Simulation summary

[HSE] wurtzite GaN in P63mc, Mg on Ga's site, charge 0, spin 1/2, about C1 symmetry, nucleus: Ga with 4 N at 1.94 to 1.95 Å, 4.85 Å from the atom with the most spin (remark: may not be the lowest state of this charge; the cell is far too small for this state): nuclear quadrupole coupling constant (NQCC) of gallium-69 = 2.37 MHz, quadrupole asymmetry parameter = 0.64, Voronoi atomic spin population ρ = -0.001 electrons, atomic s spin population ρs (PAW sphere) = -0.001 electrons, PAW-sphere p spin population of the atom = -0.001 electrons, integrated d spin density inside the atomic PAW sphere = 0.002 electrons
[PBEsol on HSE06 geometries] InGaZnO4 in #10, complex of Si incorporated on the Ga sublattice and a Ga-site vacancy (Si_Ga–V_Ga), Ga and Zn ordered in rows, charge -1, spin 1/2, about C1 symmetry, nucleus: Ga with 5 O at 1.85 to 2.20 Å, 1.89 Å from the atom with the most spin (remark: this charge is never the stable one): nuclear quadrupole coupling constant (NQCC) of gallium-69 = -12.9 MHz, Voronoi atomic spin population ρ = -0.006 electrons
[PBEsol on HSE06 geometries] monoclinic Ga2O3, complex of C incorporated on the O sublattice and N incorporated on the O sublattice (C_O–N_O), charge 0, spin 1/2, on the O site with 3 Ga at a mean 1.87 Å and the O site with 3 Ga at a mean 1.87 Å, about Cs symmetry, nucleus: Ga with 5 O at 1.95 to 2.21 Å and 1 C at 2.01 Å, 2.01 Å from the atom with the most spin (remark: this charge is never the stable one): nuclear quadrupole coupling constant (NQCC) of gallium-69 = -40.6 MHz, Voronoi atomic spin population ρ = -0.001 electrons